Crystal; Space group; Theory; Result
Nb2Ta5Ti; I4/mmm, No. 139; DFT (r2SCAN); "imaginary part of the interband dielectric function at 0.5 eV 73; imaginary part of the interband dielectric function at 0.75 eV 23; imaginary part of the interband dielectric function at 1 eV 16; imaginary part of the interband dielectric function at 1.25 eV 13; imaginary part of the interband dielectric function at 1.5 eV 10; imaginary part of the interband dielectric function at 2 eV 7.7"
Sr2Au3Sn6; P-62m; DFT (r2SCAN); "imaginary part of the interband dielectric function at 0.5 eV 52; imaginary part of the interband dielectric function at 0.75 eV 54; imaginary part of the interband dielectric function at 1 eV 45; imaginary part of the interband dielectric function at 1.25 eV 29; imaginary part of the interband dielectric function at 1.5 eV 26; imaginary part of the interband dielectric function at 2 eV 26"
Al2Zn2Cu5; C2/m, No. 12; DFT (r2SCAN); "imaginary part of the interband dielectric function at 3 eV 12; imaginary part of the interband dielectric function at 5 eV 6.7"
AlCo3; Fm-3m, No. 225; DFT (r2SCAN); "imaginary part of the interband dielectric function at 0.5 eV 14; imaginary part of the interband dielectric function at 0.75 eV 9.7; imaginary part of the interband dielectric function at 1 eV 25; imaginary part of the interband dielectric function at 1.25 eV 30; imaginary part of the interband dielectric function at 1.5 eV 24; imaginary part of the interband dielectric function at 2 eV 12"
Sn3AgPd4Ba2; P-4m2, No. 115; DFT (r2SCAN); "imaginary part of the interband dielectric function at 3 eV 7.3; imaginary part of the interband dielectric function at 5 eV 5.5"
Au2Pd3Ge; Cmmm, No. 65; DFT (r2SCAN); "imaginary part of the interband dielectric function at 0.5 eV 69; imaginary part of the interband dielectric function at 0.75 eV 43; imaginary part of the interband dielectric function at 1 eV 38; imaginary part of the interband dielectric function at 1.25 eV 25; imaginary part of the interband dielectric function at 1.5 eV 19; imaginary part of the interband dielectric function at 2 eV 15"
SrPt6Ga4; P-6m2; DFT (r2SCAN); "imaginary part of the interband dielectric function at 0.5 eV 76; imaginary part of the interband dielectric function at 0.75 eV 53; imaginary part of the interband dielectric function at 1 eV 26; imaginary part of the interband dielectric function at 1.25 eV 23; imaginary part of the interband dielectric function at 1.5 eV 27; imaginary part of the interband dielectric function at 2 eV 19"
AlZn3La3; C2/m, No. 12; DFT (r2SCAN); "imaginary part of the interband dielectric function at 3 eV 8.8; imaginary part of the interband dielectric function at 5 eV 5.9"
GaCuYLa; F-43m, No. 216; DFT (r2SCAN); "imaginary part of the interband dielectric function at 3 eV 14; imaginary part of the interband dielectric function at 5 eV 8.7"
Pd5InTe; P4/mmm; DFT (r2SCAN); "imaginary part of the interband dielectric function at 3 eV 8.7; imaginary part of the interband dielectric function at 5 eV 5.4"
Zn5RhLa6; Immm, No. 71; DFT (r2SCAN); "imaginary part of the interband dielectric function at 0.5 eV 89; imaginary part of the interband dielectric function at 0.75 eV 44; imaginary part of the interband dielectric function at 1 eV 35; imaginary part of the interband dielectric function at 1.25 eV 28; imaginary part of the interband dielectric function at 1.5 eV 24; imaginary part of the interband dielectric function at 2 eV 21"
Zn4LaBa; Imm2, No. 44; DFT (r2SCAN); "imaginary part of the interband dielectric function at 0.5 eV 103; imaginary part of the interband dielectric function at 0.75 eV 61; imaginary part of the interband dielectric function at 1 eV 37; imaginary part of the interband dielectric function at 1.25 eV 29; imaginary part of the interband dielectric function at 1.5 eV 24; imaginary part of the interband dielectric function at 2 eV 19"
ordered IrGe0.5Si0.5; Pmn2_1, No. 31; DFT (r2SCAN); "imaginary part of the interband dielectric function at 3 eV 16; imaginary part of the interband dielectric function at 5 eV 12"
Ni2La2Sr; P4/mbm, No. 127; DFT (r2SCAN); "imaginary part of the interband dielectric function at 0.5 eV 69; imaginary part of the interband dielectric function at 0.75 eV 43; imaginary part of the interband dielectric function at 1 eV 30; imaginary part of the interband dielectric function at 1.25 eV 31; imaginary part of the interband dielectric function at 1.5 eV 23; imaginary part of the interband dielectric function at 2 eV 20"
α-cerium trialuminide; P6_3/mmc, No. 194; DFT (r2SCAN); "imaginary part of the interband dielectric function at 3 eV 14; imaginary part of the interband dielectric function at 5 eV 8.7"
RhLaC2; Amm2, No. 38; DFT (r2SCAN); "imaginary part of the interband dielectric function at 0.5 eV 1.7; imaginary part of the interband dielectric function at 0.75 eV 1.9; imaginary part of the interband dielectric function at 1 eV 2.7; imaginary part of the interband dielectric function at 1.25 eV 6.6; imaginary part of the interband dielectric function at 1.5 eV 13; imaginary part of the interband dielectric function at 2 eV 15"
Sn3Pd4YLa2; P-4m2, No. 115; DFT (r2SCAN); "imaginary part of the interband dielectric function at 3 eV 9.6; imaginary part of the interband dielectric function at 5 eV 7.2"
MoWNb; P3m1, No. 156; DFT (r2SCAN); "imaginary part of the interband dielectric function at 0.5 eV 37; imaginary part of the interband dielectric function at 0.75 eV 35; imaginary part of the interband dielectric function at 1 eV 35; imaginary part of the interband dielectric function at 1.25 eV 36; imaginary part of the interband dielectric function at 1.5 eV 30; imaginary part of the interband dielectric function at 2 eV 24"
Sr6P2ON; C2/m, No. 12; r²SCAN+rVV10; "imaginary part of the interband dielectric function at 0.5 eV 8.2; imaginary part of the interband dielectric function at 0.75 eV 5.5; imaginary part of the interband dielectric function at 1 eV 3.5; imaginary part of the interband dielectric function at 1.25 eV 1.2; imaginary part of the interband dielectric function at 1.5 eV 0.63; imaginary part of the interband dielectric function at 2 eV 0.24"
La2Ni4Sb3As; P-4m2; DFT (r2SCAN); "imaginary part of the interband dielectric function at 3 eV 10; imaginary part of the interband dielectric function at 5 eV 8.0"
Co3Se4; C2/m; DFT (r2SCAN); "imaginary part of the interband dielectric function at 3 eV 11; imaginary part of the interband dielectric function at 5 eV 6.8"
Cu9Mg2Sr; P6_3/mmc, No. 194; DFT (r2SCAN); "imaginary part of the interband dielectric function at 3 eV 7.1; imaginary part of the interband dielectric function at 5 eV 4.3"
Al4GaCu3Y2; P-4m2, No. 115; DFT (r2SCAN); "imaginary part of the interband dielectric function at 0.5 eV 58; imaginary part of the interband dielectric function at 0.75 eV 30; imaginary part of the interband dielectric function at 1 eV 19; imaginary part of the interband dielectric function at 1.25 eV 16; imaginary part of the interband dielectric function at 1.5 eV 17; imaginary part of the interband dielectric function at 2 eV 14"
Pd8SiSb2; C2/m, No. 12; DFT (r2SCAN); "imaginary part of the interband dielectric function at 3 eV 10; imaginary part of the interband dielectric function at 5 eV 7.1"